Calculated properties

1. TaTiAcO₆ in No. 5: r2SCAN electrons per atom (filled shells, Ta 5d) 2.3, band centre from the valence band top (filled shells, Ta 5d) -3.39 eV, electrons per atom (filled shells, O 2p) 4.9, band centre from the valence band top (filled shells, O 2p) -1.91 eV
2. AuCeTlSe₃ in No. 63: r²SCAN+rVV10 electrons per atom (filled shells, Tl 6s) 1.9, band centre from the valence band top (filled shells, Tl 6s) -4.55 eV, electrons per atom (filled shells, Tl 6p) 1.0, electrons per atom (filled shells, Ce 5d) 2.2, electrons per atom (filled shells, Ce 4f) 1.1, band centre from the valence band top (filled shells, Ce 4f) -0.90 eV
3. GaPd₈Ta₂ in No. 71: r2SCAN electrons per atom (filled shells, Ta 5d) 3.7, band centre from the Fermi level (filled shells, Ta 5d) -3.25 eV, electrons per atom (filled shells, Pd 4d) 9.2, band centre from the Fermi level (filled shells, Pd 4d) -3.53 eV, electrons per atom (filled shells, Ga 4s) 1.1, band centre from the Fermi level (filled shells, Ga 4s) -7.39 eV
4. ordered BaIn₀.₇₅Ga₀.₂₅ in No. 25: r2SCAN electrons per atom (filled shells, Ba 5p) 6.0, band centre from the Fermi level (filled shells, Ba 5p) -14.20 eV, electrons per atom (filled shells, In 5s) 1.5, band centre from the Fermi level (filled shells, In 5s) -5.05 eV, electrons per atom (filled shells, In 5p) 2.8, band centre from the Fermi level (filled shells, In 5p) -1.28 eV
5. SnIn₂Ba₈ in No. 12: r2SCAN electrons per atom (filled shells, Sn 5s) 1.8, band centre from the Fermi level (filled shells, Sn 5s) -6.69 eV, electrons per atom (filled shells, Sn 5p) 4.2, band centre from the Fermi level (filled shells, Sn 5p) -1.34 eV
6. NiV2S6 in C2/m: r²SCAN+rVV10 electrons per atom (filled shells, Ni 3d) 8.6, band centre from the Fermi level (filled shells, Ni 3d) -2.21 eV, electrons per atom (filled shells, V 3d) 3.8, band centre from the Fermi level (filled shells, V 3d) -2.79 eV, electrons per atom (filled shells, S 3p) 4.4, band centre from the Fermi level (filled shells, S 3p) -3.47 eV
7. Fe3B7O13I in F-43c: r²SCAN+U electrons per atom (filled shells, Fe 3d) 6.2, band centre from the valence band top (filled shells, Fe 3d) -3.38 eV, electrons per atom (filled shells, B 2p) 1.1, band centre from the valence band top (filled shells, B 2p) -7.08 eV, electrons per atom (filled shells, O 2p) 5.0, band centre from the valence band top (filled shells, O 2p) -4.89 eV
8. Sn₂Pd₂Ca in No. 129: r2SCAN electrons per atom (filled shells, Pd 4d) 9.4, band centre from the Fermi level (filled shells, Pd 4d) -3.39 eV, electrons per atom (filled shells, Sn 5s) 1.5, band centre from the Fermi level (filled shells, Sn 5s) -7.62 eV, electrons per atom (filled shells, Sn 5p) 3.0, band centre from the Fermi level (filled shells, Sn 5p) -2.93 eV
9. C₂₄H₁₆N₈O₁₂ in No. 2: r²SCAN+rVV10 electrons per atom (filled shells, N 2p) 2.6, band centre from the valence band top (filled shells, N 2p) -5.91 eV
10. Cs2Hg3Sn2S8 in P-1: r²SCAN+rVV10 electrons per atom (filled shells, Sn 5p) 2.0, electrons per atom (filled shells, S 3p) 4.8, band centre from the valence band top (filled shells, S 3p) -1.76 eV
11. Ag₂K₂GeSe₄ in No. 70: r²SCAN+rVV10 electrons per atom (filled shells, Ge 4p) 2.3, electrons per atom (filled shells, Se 4p) 4.8, band centre from the valence band top (filled shells, Se 4p) -2.14 eV
12. LuCa₂Se₃ in No. 164: r2SCAN electrons per atom (filled shells, Lu 5d) 2.2, electrons per atom (filled shells, Lu 4f) 14, band centre from the Fermi level (filled shells, Lu 4f) -6.66 eV, electrons per atom (filled shells, Se 4p) 5.1, band centre from the Fermi level (filled shells, Se 4p) -4.80 eV
13. BiPtBaSb in No. 63: r²SCAN+rVV10 electrons per atom (filled shells, Bi 6p) 3.5, band centre from the Fermi level (filled shells, Bi 6p) -3.34 eV, electrons per atom (filled shells, Sb 5s) 1.8, band centre from the Fermi level (filled shells, Sb 5s) -9.50 eV, electrons per atom (filled shells, Sb 5p) 3.9, band centre from the Fermi level (filled shells, Sb 5p) -2.90 eV
14. AuPt₅V₄ in No. 123: r2SCAN electrons per atom (filled shells, V 3d) 3.8, band centre from the Fermi level (filled shells, V 3d) -1.95 eV, electrons per atom (filled shells, Pt 5d) 8.9, band centre from the Fermi level (filled shells, Pt 5d) -4.12 eV, electrons per atom (filled shells, Au 5d) 9.7, band centre from the Fermi level (filled shells, Au 5d) -4.42 eV
15. GaRhV in No. 189: r2SCAN electrons per atom (filled shells, Ga 4p) 2.4, band centre from the Fermi level (filled shells, Ga 4p) -3.70 eV
16. NpPb₂Rb₃Se₆ in No. 12: r²SCAN+rVV10 electrons per atom (filled shells, Np 5f) 3.9, band centre from the Fermi level (filled shells, Np 5f) -0.77 eV, electrons per atom (filled shells, Se 4p) 4.7, band centre from the Fermi level (filled shells, Se 4p) -1.60 eV
17. WRb₂Br₄F₂ in No. 12: r²SCAN+U+rVV10 electrons per atom (filled shells, F 2p) 5.6, band centre from the valence band top (filled shells, F 2p) -4.90 eV
18. Bi₂Y₃As in No. 164: r²SCAN+rVV10 electrons per atom (filled shells, Y 4d) 1.9, electrons per atom (filled shells, Bi 6s) 1.6, band centre from the Fermi level (filled shells, Bi 6s) -10.73 eV, electrons per atom (filled shells, Bi 6p) 3.9, band centre from the Fermi level (filled shells, Bi 6p) -2.18 eV, electrons per atom (filled shells, As 4s) 1.5
19. ordered Hf₁.₅Ti₀.₅Sb in No. 71: r2SCAN electrons per atom (filled shells, Hf 5d) 3.3, band centre from the Fermi level (filled shells, Hf 5d) -2.20 eV, electrons per atom (filled shells, Ti 3d) 3.0, band centre from the Fermi level (filled shells, Ti 3d) -1.56 eV, electrons per atom (filled shells, Sb 5s) 1.4, band centre from the Fermi level (filled shells, Sb 5s) -10.80 eV
20. Ga₈InZn₆ in No. 148: r2SCAN electrons per atom (filled shells, Zn 3d) 10, band centre from the Fermi level (filled shells, Zn 3d) -7.80 eV, electrons per atom (filled shells, In 5s) 1.4, band centre from the Fermi level (filled shells, In 5s) -4.18 eV, electrons per atom (filled shells, In 5p) 1.6, band centre from the Fermi level (filled shells, In 5p) -4.06 eV
21. Al₂ZrSi in No. 63: r2SCAN electrons per atom (filled shells, Zr 4d) 3.4, band centre from the Fermi level (filled shells, Zr 4d) -2.39 eV, electrons per atom (filled shells, Al 3p) 2.1, band centre from the Fermi level (filled shells, Al 3p) -4.35 eV, electrons per atom (filled shells, Si 3p) 2.9, band centre from the Fermi level (filled shells, Si 3p) -4.59 eV
22. TlPbLaBr6 in P-31c: r²SCAN+rVV10 electrons per atom (filled shells, Tl 6s) 2.0, band centre from the valence band top (filled shells, Tl 6s) -3.42 eV, electrons per atom (filled shells, Tl 6p) 0.8, electrons per atom (filled shells, Pb 6s) 2.0, band centre from the valence band top (filled shells, Pb 6s) -6.48 eV, electrons per atom (filled shells, Pb 6p) 1.4
23. BiPd₄Se in No. 74: r2SCAN electrons per atom (filled shells, Pd 4d) 9.3, band centre from the Fermi level (filled shells, Pd 4d) -2.74 eV, electrons per atom (filled shells, Bi 6s) 1.8, band centre from the Fermi level (filled shells, Bi 6s) -11.15 eV, electrons per atom (filled shells, Bi 6p) 3.0, band centre from the Fermi level (filled shells, Bi 6p) -3.85 eV
24. C₁₆H₁₃IN₂S in No. 2: r²SCAN+rVV10 electrons per atom (filled shells, C 2p) 2.8, band centre from the valence band top (filled shells, C 2p) -5.36 eV, electrons per atom (filled shells, H 1s) 0.7, band centre from the valence band top (filled shells, H 1s) -6.48 eV, electrons per atom (filled shells, N 2p) 2.9, band centre from the valence band top (filled shells, N 2p) -6.92 eV